First-principles data

[HSE06 with r2SCAN's spin-orbit shift] SnS2/WTeSe vdW heterojunction: theoretical band gap of WTeSe = 1.49 eV, theoretical band gap of SnS2 = 2.46 eV
[HSE06 with r2SCAN's spin-orbit shift] CF/HfSSe vdW heterojunction: theoretical band gap of HfSSe = 1.41 eV, theoretical band gap of CF = 4.91 eV
[r²SCAN] Mn4Al11 [P-1]: modulus of elasticity in shear = 79 GPa, E-modulus = 184 GPa
[r2SCAN+rVV10] BaCu2S2(100)/Si(111), coincidence cell 3: separation work = 2.12 J/m², shortest film–substrate distance = 2.22 Å, interfacial dipole = -0.163 eV
[r2SCAN+rVV10] monolayer HfS2 on Os(10-10) (remark: the sheet didn't stay whole): unrelaxed work of adhesion = 1.82 J/m², equilibrium interlayer distance deq = 2.04 Å, contact work function = 5.21 eV, VL shift on addition of the two-dimensional layer = -0.119 eV
[r2SCAN+rVV10] MnGa(001)/LaScO3(100): shortest film–substrate distance = 1.99 Å
[r2SCAN+rVV10] Au(110)/tetragonal BaTiO3(110), coincidence cell 2: shortest film–substrate distance = 2.17 Å, interfacial dipole = 0.974 eV
[r2SCAN+rVV10] hexagonal La(0001)/Bi(0001), coincidence cell 2: separation work = 1.25 J/m², shortest film–substrate distance = 3.13 Å, contact potential Vc = -0.818 eV